Ta-site Nb (site 1 of 2) in TaSiC<sub>2</sub> (P3m1) (1-in-8 replacement) was studied in RPBE, where its density of electronic states g(E) within roughly 0.4 eV on either side of the Fermi level equals 0.254 states/eV per atom.
S-site Br in WTaS<sub>2</sub>Se<sub>2</sub> (P-6m2) (1-in-8 replacement) was studied in PBE+D3(BJ), where its density of electronic states g(E) within roughly 0.4 eV on either side of the Fermi level equals 0.438 states/eV per atom.
Within r2SCAN+rVV10, CsRbSb2O6 (Fm-3m) (remark: doubtful) is found to have a density of electronic states g(E) within roughly 0.4 eV on either side of the Fermi level of 0.109 states/eV per atom.
A neutral Ge vacancy defect (site 1 of 2) in Ge<sub>2</sub>SbGaTe<sub>5</sub> (P3m1) (36 atoms per supercell) was studied in rVV10 (remark: doubtful), where its density of electronic states g(E) within roughly 0.4 eV on either side of the Fermi level equals 0.436 states/eV per atom.
Cu substituting for Mg in MgSnSb2 (R3m) (14.3% Cu) was studied in r²SCAN, where its density of electronic states g(E) within roughly 0.4 eV on either side of the Fermi level equals 0.229 states/eV per atom.
Hf4TiC2N3 (Cm) was studied in r²SCAN, where its density of electronic states g(E) within roughly 0.4 eV on either side of the Fermi level equals 0.245 states/eV per atom.
Within PBEsol, a neutral Cu vacancy defect in CuAl (R-3m) (32 atoms per supercell) (remark: doubtful: the k-mesh, or the interpolation on it, may be too coarse) is found to have a density of electronic states g(E) within roughly 0.4 eV on either side of the Fermi level of 0.321 states/eV per atom.
Within LDA, Ti<sub>3</sub>LaSi<sub>4</sub> (Pm) is found to have a density of electronic states g(E) within roughly 0.4 eV on either side of the Fermi level of 0.599 states/eV per atom.
Within PBEsol, a neutral O vacancy (next to 1 Hf, 1 Ta and 2 Zr) in HfZrTa2O8 (Pm) (24-atom cell) is found to have a density of electronic states g(E) within roughly 0.4 eV on either side of the Fermi level of 0.360 states/eV per atom.
Al<sub>8</sub>TiTa (P2/m) was studied in PBE, where its density of electronic states g(E) within roughly 0.4 eV on either side of the Fermi level equals 0.549 states/eV per atom, its shear modulus (VRH average) equals 43.11 GPa, its VRH Young's modulus equals 112.8 GPa, its maximum zone-centre phonon frequency ω<sub>max</sub> of the modelled cell equals 351.4 cm-1 and its mixing energy relative to TiAl<sub>4</sub> and TaAl<sub>4</sub> in the R-3m structure equals -2.940 meV atom⁻¹.
P substituting for Se (site 1 of 3) in MoVSSe3 (P3m1) (under -1% of biaxial strain in the (0001) plane, 8.33% P) was studied in LDA, where its density of electronic states g(E) within roughly 0.4 eV on either side of the Fermi level equals 0.516 states/eV per atom, its degree of spin polarisation around E<sub>F</sub> equals -12.23 %, its net spin magnetization integrated over the cell equals 2.325 μB and its maximum site-projected spin moment equals 0.670 μB.
Within PBEsol, Ni-site Ag (next to 2 Al, 6 Ni and 6 Si) in Al<sub>2</sub>Ni<sub>4</sub>CoSi<sub>3</sub> (Amm2) (Ag doping level: 25%) is found to have a density of electronic states g(E) within roughly 0.4 eV on either side of the Fermi level of 0.463 states/eV per atom.
Within PBEsol, Hf-site Zr in Ta<sub>2</sub>HfC<sub>3</sub> (I4/mmm) (1-in-5 replacement) is found to have a density of electronic states g(E) within roughly 0.4 eV on either side of the Fermi level of 0.291 states/eV per atom.
A neutral B self-interstitial in orthorhombic RuB<sub>2</sub> (24 atoms per supercell) was studied in r²SCAN, where its density of electronic states g(E) within roughly 0.4 eV on either side of the Fermi level equals 0.257 states/eV per atom.
A neutral O vacancy (site 1 of 3) in WIr3O8 (Cmmm) (24-atom cell) was studied in r2SCAN+rVV10, where its density of electronic states g(E) within roughly 0.4 eV on either side of the Fermi level equals 0.425 states/eV per atom.
Within rev-vdW-DF2, ordered Ga<sub>0.5</sub>In<sub>0.5</sub>As<sub>0.5</sub>Sb<sub>0.5</sub> (R3m) is found to have a density of electronic states g(E) within roughly 0.4 eV on either side of the Fermi level of 0.131 states/eV per atom.